Task: estimate the GGA-PBEsol result for CuAl$_4$Si (space group #166) (using the PtAl$_4$Si cell parameters).
Answer: density of states within about 0.2 eV of the Fermi level 0.320 states/eV per atom